DFT results

At the LAK with a full core hole on r2SCAN geometries level, an O atom (neighbours In at 2.06 Å (which has 5 O), In at 2.07 Å (6 O), In at 2.13 Å (6 O)) in a-InGaZnO (In:Ga:Zn = 4:1:1) (non-defective cell, melt-quench realization 1, spectrum broadened by 1 eV, photon energies calibrated using the experimental ZnO peak) (remark: not checked against measurements; a learned potential made the glass) shows a maximum cross-section σ_max of the 1st of 3 O K-edge absorption peaks of 0.98 Mb, a peak absorption cross section at the oxygen K edge (2nd peak out of 3) of 0.65 Mb and an O K-edge XANES intensity at the top of peak 3 of 3 (as a cross section) of 0.61 Mb.
At the r²SCAN level, F on O's site next to a vacancy of O in monoclinic HfO2 (space group P21/c) (in the lowest form on its migration path) (remark: the pair may not be bound; a rival form or path lies close; not checked against measurements) shows a lowest eigenvalue of the elastic dipole tensor in charge state +3, with the Fermi level at the VBM (positive for lattice expansion) of -8.2 eV, a median eigenvalue of Pij for q = +3 and EF = Ev (positive = lattice expansion) of 2.6 eV and an elastic dipole tensor, max. principal value (q = +3, EF at VBM, > 0 for expansion) of 8.8 eV.
At the r²SCAN level, a near-interface Si dangling bond with two C and one N back-bonds at nitrided SiO₂ on 4H-SiC(112̄0) (0.6 Å into the 4H-SiC from interface 2, total charge 0, reaction: Si• + H2 → Si-H + H) (remark: one path at one site in one model; the end was held apart, and is no minimum; a doubtful saddle; no saddle lies above both ends; the same calculation in HSE06 missed its lab check) shows a barrier height for the reverse reaction of 0.00 eV.
At the r2SCAN+rVV10//rev-vdW-DF2 level, the reaction SiClI3* → SiI3* + Cl* on Si-terminated tetragonal MoSi2(112) (remark: the same calculation in rev-vdW-DF2 missed its lab check; an adsorbate has partly split; the barrier may be far too high, as the path may not begin at the reactant's lowest pose; DFT didn't follow the whole path; an earlier saddle may be higher) shows an Ea from the adsorbed reactant of 0.95 eV.
At the r2SCAN-D4//ωB97X-D3(BJ) level, the gas-phase ion-pair formation e⁻ + ZnEt(vinyl) → ZnEt⁺ + C2H3⁻ + e⁻ (remark: not checked against measurements) shows an Eth (thermochemical, 0 K) of 9.79 eV.
According to r²SCAN, a Ga atom (neighbours O at 1.82, 1.83 and 1.87 Å; nearest metal Ga at 2.95 Å; 1.88 Å from the defect) at an O vacancy (charge +1; the missing O was bonded to 3 Ga; nearest metals Ga at 1.7 Å, Ga at 1.9 Å, Ga at 2.6 Å, Ga at 3.4 Å and Zn at 3.4 Å) in a-InGaZnO (In:Ga:Zn = 1:2:1) (remark: not checked against measurements; a learned potential made the glass; this method's Ga and In couplings were 30 to 70% too small in two measured radicals; the isotropic part lacks core polarization; this form is never the stable one in HSE06) has an isotropic hyperfine coupling a_iso of gallium-69 of 986 MHz, a smallest-magnitude principal value of the ⁶⁹Ga hyperfine tensor of 934 MHz, an intermediate-magnitude ⁶⁹Ga A-tensor principal component of 936 MHz and a principal ⁶⁹Ga hyperfine coupling constant of largest magnitude of 1089 MHz.
At the scalar-relativistic Hartree-Fock level, the titanium–copper neutral-atom pair in isolation (lowest-energy state found, with respect to the isolated atoms) (remark: not checked against measurements) shows an energy relative to the separated atoms at R = 0.2 Å of 11660.6 eV, an energy relative to the separated atoms at R = 0.25 Å of 7080.5 eV, an energy relative to the separated atoms at R = 0.3 Å of 4550.9 eV, an energy relative to the separated atoms at R = 0.35 Å of 3090.2 eV, an energy relative to the separated atoms at R = 0.4 Å of 2196.9 eV and an energy relative to the separated atoms at R = 0.45 Å of 1589.6 eV.
At the r²SCAN level, wz-ZnO with a cation-site Ca concentration of 4.17% (unstressed, disorder represented by a single Zn₄₆Ca₂O₄₈ quasirandom cell) (remark: not checked against measurements) shows a thickness-mode electromechanical coupling coefficient kt² of 9.1 %.
At the RPBE//rev-vdW-DF2 level, the splitting of surface-bound CH₂OH into surface-bound HCHO and one hydrogen adatom on the (001) face of beta-Mo₂N terminated by molybdenum and nitrogen (remark: not checked against measurements; the program warned about an electronic state) shows a reaction energy at infinite separation of the adsorbed species of -0.62 eV.
At the r2SCAN+rVV10 level, a short-circuited Pt(111)/wurtzite AlN(0001)/Pt(111) capacitor (12 cation planes thick, fcc Pt strained to fit the film, abrupt single-domain model, at the interface that the polarization points toward) (remark: not checked against measurements; an electrode reconstructed) shows a surface density of contacts between the film's Al and the electrode's Pt of 20.0 per nm², a minimum Al(film)–Pt(electrode) interatomic distance d_min of 2.51 Å and a mean contact distance between the film's aluminum and the electrode's platinum atoms of 2.70 Å.
At the r2SCAN+rVV10 level, substrate-free 1L-GaS with one adsorbed O atom (remark: the same atoms are lower as another defect; not checked against measurements) shows an E_form (neutral, from O₂ gas) of -0.16 eV.
According to r2SCAN ΔSCF on r2SCAN+rVV10 geometries, a Cl atom (in a molecule with no bond to the surface; bonded to Si; accepting 2 H bonds from O) of intact adsorbed SiMe3Cl on amorphous SiO₂ with 4.1 OH groups/nm² (surface coverage 0.69 nm⁻²) (remark: not checked against measurements; one small patch, and a learned potential made the glass; the surface is metastable, as it has a lower form) has a Cl 2p3/2 CLS w.r.t. the Si-bound Cl site of gas-phase TMSCl of 0.12 eV, an initial-state part of the Cl 2p3/2 shift (relative to Cl bonded to Si in gaseous SiMe3Cl) of 1.05 eV and a final-state (screening) part of the Cl 2p3/2 shift (relative to Cl bonded to Si in gaseous SiMe3Cl) of -0.93 eV.
According to optB88-vdW//rev-vdW-DF2, CHCCHCHCC on the (111) surface of molybdenum (remark: the same calculation in rev-vdW-DF2 missed its lab check) has a formation energy relative to CH₄(g) and H₂(g) of 4.71 eV.
According to DFT-LDA, RP Sr₂TiO₄ ((001) film clamped to the lattice of SrVO3, space group I4/mmm, the ideal Ruddlesden-Popper cell's axes a ≤ b) (remark: the same calculation in r2SCAN+rVV10 missed its lab check; r2SCAN+rVV10 missed a lab check of how strain shifts anatase's soft mode) has a soft-mode wavenumber along a of 169 cm^-1, a soft phonon frequency for polarization along b of 169 cm^-1, a frequency of the soft mode polarized along c of 222 cm^-1, a soft-mode fraction of the ionic dielectric constant along a of 0.46, a fraction of the b-axis ionic permittivity due to the soft mode of 0.46 and a Δε_soft/ε_ion along c of 0.34.
At the GGA-PBEsol level, Co_Ti in α-titanium (space group P6₃/mmc) (remark: it may have changed its form; this method missed its lab check) shows a formation energy shift under +2% in-plane biaxial strain on (001) of 47 meV.
According to RPBE//rev-vdW-DF2, CH₃NCH₂* on Si-terminated C54-TiSi₂(111) (remark: the same calculation in rev-vdW-DF2 missed its lab check) has an energy of adsorption (negative = exothermic) of -0.77 eV and a formation energy (gas-phase references: CH₄, NH₃, H₂) of 2.55 eV.
At the LAK on r2SCAN geometries level, an In atom (neighbours O at 2.14, 2.16, 2.17, 2.18, 2.22 and 2.28 Å; nearest metal Zn at 3.12 Å; 5.46 Å from the defect) at an O vacancy holding one H (charge 0; as H on metal; the missing O was bonded to 1 In and 3 Zn; nearest metals Zn at 2.0 Å, Zn at 2.2 Å, Zn at 2.3 Å, In at 2.4 Å and Zn at 2.7 Å) in amorphous In-Zn-O with In:Zn = 1:2 (remark: not checked against measurements; a learned potential made the glass; it may ionize in a larger cell; the isotropic part lacks core polarization; this form is never the stable one in HSE06) shows a ¹¹⁵In Fermi contact hyperfine coupling of 21.5 MHz, a ¹¹⁵In hyperfine coupling tensor principal component (smallest in magnitude) of 20.7 MHz, an intermediate-magnitude principal value of the ¹¹⁵In hyperfine tensor of 21.1 MHz and a largest-magnitude principal value of the ¹¹⁵In hyperfine tensor of 22.7 MHz.
At the ωB97M-V//r2SCAN+rVV10 level, the reaction O-H* + AlH3(NEtMe2) → O-AlH2(NEtMe2)* + H2 (first ligand exchange) on hydroxyl-terminated α-Al₂O₃(0001), 15.3 bridging OH per nm² (slab model with a 1.37 nm² lateral cell) (remark: not checked against measurements) shows a pre-reaction adsorption energy, negative when bound of -1.16 eV, a net reaction energy including product desorption, from separated reactants to separated products of -1.32 eV, a reaction energy for the lowest-energy site found, between separated reactants and separated products of -1.85 eV, a reaction energy to the adsorbed product state, referenced to the separated reactants, before desorption of -1.43 eV and a product desorption energy of 0.11 eV.
At the RPBE//rev-vdW-DF2 level, titanium(IV) fluoride (TiF₄) (space group Pnma) (remark: not checked against measurements; has imaginary modes) shows a harmonic formation enthalpy at 298 K relative to solid Ti and gaseous F₂ at 1 bar of -3.250 eV per atom.
At the LAK on r2SCAN geometries level, an O atom (bonded to 2 Ga and 1 Zn; 3.16 Å from the defect) at an O vacancy (charge +2; the missing O was bonded to 3 Ga; nearest metals Ga at 2.0 Å, Ga at 2.2 Å, Ga at 2.4 Å, Zn at 3.1 Å and Ga at 3.1 Å) in amorphous Ga-Zn-O with Ga:Zn = 2:1 (remark: such values missed their lab check; a learned potential made the glass) shows a ¹⁷O quadrupolar coupling constant C_Q of 5.58 MHz.
At the PBEsol on r2SCAN geometries level, a struck Si lattice atom in elemental silicon (Si) (space group Fd3̄m) (E_PKA = 20.6 eV, one run, T = 0 K, 144 atoms, CN = 4 (Si), initial velocity along [-0.17 -0.23 1], 39° off the PKA→bonded neighbor vector, impact parameter b = 1.5 Å to Si 1.8 Å ahead) (remark: not checked against measurements) shows a max. PE over trajectory frames (perfect lattice taken as zero) of 14.75 eV.
At the LAK on r2SCAN geometries level, a Zn atom (bonded to 4 O at 1.90 to 2.10 Å) in InGaZnO₄ (amorphous, low density, 4.75 g/cm³) (pristine structure from quench run 2) (remark: such values missed their lab check; a learned potential made the glass) shows a ⁶⁷Zn quadrupolar coupling constant C_Q of 34.6 MHz.
According to r²SCAN, interstitial W in zinc-blende SiGe (space group F-43m) (an ordered alloy, net spin 1 μB at charge +1 and 0 μB at charge 0) (remark: this method missed its lab check) has an ε(+1/0) − Ev of 0.10 eV and an Ec − ε(+1/0) of 0.67 eV.
At the transition-state theory on optB88-vdW//r2SCAN+rVV10 level, the reaction O-H* + MoCl5 → O-MoCl4* + HCl at a full inhibitor layer of acetic acid (bound by AcOH + OH* → C2H3O2* + H2O; 3.9 per nm²), less one molecule per cell, on amorphous Ta2O5 with 4.7 OH per nm² (1.27 nm² cell, gas at 10 Pa) (remark: not checked against measurements; one patch of a glass that a learned potential made; the slab has a lower form; with estimated vibrations) shows an Arrhenius activation energy for reaction from the adsorbed state (400 °C) of 1.03 eV, a log10 of the first-order rate constant for reaction of the adsorbed species, in s⁻¹, at 400 °C of 5.5, a log10 of the backward rate constant (s⁻¹) at 400 °C of 6.8 and a log10 of the reactive sticking coefficient at 400 °C of 0.0.
At the r2SCAN-D4/SMD//B3LYP-D4 with no outer waters level, the aqueous conversion of [Cu(H2O)6]²⁺ (octahedral, doublet) to [Cu(H2O)5]²⁺ (square pyramidal, doublet) (water gained or lost referenced to the liquid) (remark: not checked against measurements) shows a standard Gibbs energy change (ΔG°, 25 °C) of 5.8 kJ/mol.
According to r2SCAN-D4/SMD//B3LYP-D4 with no outer waters, the solution-phase reaction H₄SiO₄ + [MoO₄]²⁻ → H₂O + [MoO₃(H₂SiO₄)]²⁻ (solvent: water) (ligand, in any protonation state: silicate) (remark: not checked against measurements, and ωB97M-V/SMD's mean absolute error on binding constants is 8.1 log units) has a logarithmic equilibrium constant log K at 25 °C of -3.8.
At the PBE0-D3(BJ)/SMD//B3LYP-D4 level, the cleavage of the Hf–O bond of the hafnium silicate cluster model Hf(OH)₃-OSi(OH)₃ by HF₂⁻ in water (3 extra explicit H2O, [etchant] = 1 M, incoming ligand coordinates to the metal first) (remark: this method missed its lab check; includes the metal's uptake of water; the metal may hold too few waters; forms with a further bridge, which can be much lower, were left out) shows a third-intermediate free energy relative to infinitely separated reactants (non-water ligand added to the metal, bond still intact, T = 25 °C) of -75.5 kJ/mol and a product-complex free energy at 25 °C, referenced to the free reactants of -81.8 kJ/mol.
At the ωB97M-V//ωB97X-D3(BJ) level, gaseous Mg(OEt)⁻ (anion of: ethoxomagnesium) shows a spin multiplicity of the lowest electronic state of 1.
According to rev-vdW-DF2//r2SCAN+rVV10, SiH₂Cl₂ on 4H-polytype SiC(0001) whose top Si atoms each carry one OH (associative (non-dissociative) adsorption at 1.02 nm⁻²) (remark: not checked against measurements; an idealized termination) has an adsorption energy, defined as E(adsorbate/surface) − E(surface) − E(free adsorbate) of -0.28 eV.
According to r2SCAN + Boltzmann transport with a constant relaxation time, ScNiSi3 (space group Cmmm) (r2SCAN structure, axes c < a < b) (remark: this method missed its lab check on Hall coefficients for a constant mean free path; a component's sign depends on the scattering that is assumed; so anisotropic that a polycrystal's value can lie far from the mean) has an ordinary RH at 295 K (H ∥ a, low-field limit, negative if electron-like) of -0.648 ×10⁻¹⁰ m³/C, an ordinary RH (B ∥ b, B → 0, 295 K) of 2.40 ×10⁻¹⁰ m³/C, an ordinary weak-field Hall coefficient at 295 K with the field along the c axis (negative for electron-like carriers) of 0.169 ×10⁻¹⁰ m³/C and an ordinary RH at 295 K (low-field limit, directional average, negative if electron-like) of 0.641 ×10⁻¹⁰ m³/C.
At the PBE0-D3(BJ)//ωB97X-D3(BJ) level, O atom loss from gaseous IrOF to form IrF (remark: not checked against measurements; includes a large, rough spin-orbit shift) shows a bond dissociation energy (BDE) at 0 K of 5.63 eV.
According to r2SCAN+rVV10, a Cl atom (in Cl4Mo; bonded to Mo, and to Ru of the surface; one of 2 alike) of the adsorbed product of the step MoCl5 → MoCl4* + Cl* on clean (0001) surface of ruthenium (surface coverage 0.99 nm⁻²) (remark: the product may have lower forms) has a length of the Cl–Mo bond of 2.43 Å, a distance from adsorbate Cl to the bonded surface Ru atom of 2.51 Å and a height above the topmost non-hydrogen atom of the adsorbate-free surface of 2.5 Å.